Computed values

Crystal; Symmetry; System; Functional; Theoretical Eg (direct) [eV]
Ba2ZnAsSb; Cmc2_1, No. 36; using the Sr2ZnAsSb cell parameters; r²SCAN-L; 0.745
B5AlN4P2; R3, No. 146; -; rMS-RPBEl; 2.770
Ruddlesden-Popper Ba2SnO4; I4/mmm; -; hybrid DFT (HSE06); 4.790
Zn2Sb2O7; C2/m; -; hybrid DFT (HSE06); 3.616
SrMg2P2O8; P-3, No. 147; -; hybrid DFT (HSE06); 6.710
Pb3Mg2S5; I4/mmm, No. 139; -; DFT (r2SCAN); 0.959
beta-GeS2; P2_1/c, No. 14; -; hybrid DFT (HSE06); 3.534
ScZrTaO6; P4_2nm, No. 102; -; hybrid DFT (HSE06); 5.045